| Formula | Space group | System | Method | Formation energy ΔEf with the Fermi level at the center of the bandgap [eV] |
|---|---|---|---|---|
| Au3S3Sb | R3c, #161 | N_S, in the growth that favours it most | r²SCAN with HSE06 band edges | 3.22 |